Calculated properties

r²SCAN+rVV10 with HSE06 band edges gives cubic Cu3TaS4 (100) covered by orthorhombic Bi2GeO5 (100) a valence-band edge of Bi2GeO5 above that of Cu3TaS4 of -2.25 eV and a conduction-band edge of Bi2GeO5 above that of Cu3TaS4 of -1.56 eV. r²SCAN+rVV10 predicts that the W (110)–MoN (0001) interface has a reversible work per unit area to separate the interface into two free surfaces of 5.39 J/m2, an effective work of adhesion min(W_sep, 2γ_metal) of 5.39 J/m2, an angle of contact of 67.9 deg and an equilibrium interface separation d_eq of 1.22 Å. HSE06 + SOC predicts that the junction between AlAs0.0625P0.9375 and GaAs on a (001) GaAs substrate has a conduction-band edge of GaAs above that of AlAs0.0625P0.9375 of 0.313 eV, a valence-band edge of AlAs0.0625P0.9375 above that of GaAs of -0.880 eV, a calculated E_g(AlAs0.0625P0.9375) of 1.87 eV and a calculated E_g(GaAs) of 1.30 eV. DFT (r2SCAN) predicts that TiMg4N4 [P-1] has a K_0 of 132 GPa. r²SCAN+rVV10 predicts that cubic Ca2Ta2O7 (100) with an orthorhombic Cs2S (100) overlayer has a closest atomic contact across the interface of 2.43 Å and an interface dipole of -2.92 eV. r²SCAN+rVV10 predicts that hexagonal CdSe (10-10) with a rhombohedral LaCuO2 (01-12) overlayer has a work per unit area to separate the interface into two free surfaces of 0.645 J/m2, a closest atomic contact across the interface of 2.23 Å and an interface dipole of -1.13 eV. r²SCAN+rVV10 gives cubic Ba2MgWO6 (111) with a monoclinic AlGa3N4 (010) [wurtzite (11-20)] overlayer a work per unit area to separate the interface into two free surfaces of 1.23 J/m2, a closest atomic contact across the interface of 1.85 Å and an interface dipole of 2.87 eV. r²SCAN+rVV10 with HSE06 band edges gives a tetragonal TiAl (001) contact to cubic Sc4C3 (100) (remark: this method failed a lab check: a barrier's change between two metals on one substrate) a Schottky barrier Φ_n of 0.485 eV and a Schottky barrier Φ_p of 0.484 eV.